compound & space group & case & theory & remark & net spin magnetization integrated over the cell [Bohr magnetons] & largest on-site spin moment [Bohr magnetons] \\
\hline
trigonal MgCd2SeTe2 & P3m1, trigonal & bismuth on the tellurium site (BiTe) (next to 4 Cd), 1 in 8 & LAK & doubtful: the moment doesn't fit the electron count, so bands are partly filled on this k-mesh & 0.778 & 0.356 \\